Calculated properties

Compound, Symmetry, System, Functional, Surface energy [J/m²]
Nb1 Se4 (100), "P4/mcc, No. 124", t_film = 11.8 Å, DFT-PBEsol, 0.2